Computed values

Crystal & Symmetry & Case & Method & Remark & Result \\
\hline
lead titanium tin oxide (PbTi$_{2}$SnO$_{6}$) & R-3 & - & DFT-HSE06 & - & calculated band gap 2.14 eV \\
barium iridium hydride (Ba$_{2}$IrH) & P3m1 & - & DFT-r2SCAN & - & formation energy -0.28 eV per atom \\
7 µm wurtzite SiC layer with a doping concentration of 1×10¹⁶ cm⁻³ & - & - & VASP (mBJ) & - & breakdown voltage 882 V; holes' ionisation threshold 4.67 eV \\
Sc2Os & I4/mmm & (001) surface & DFT-PBE & - & surface energy 0.77 J/m² \\
NaCuO2 & Cmcm & - & BEEF-vdW & - & formation energy -1.01 eV per atom \\
nickel silicide (NiSi$_{2}$) & Pnnm & (011) slab, no spin & DFT-r2SCAN & - & surface energy 1.22 J/m² \\
cesium zinc oxide (Cs$_{2}$Zn$_{5}$O$_{6}$) & P-4m2 & (101) slab & r²SCAN+rVV10 & may be polar & surface energy 0.67 J/m² \\
1T'''-MoS$_{2}$ & P31m & - & r²SCAN+rVV10 & - & magnetic moment 0.00 μB per atom \\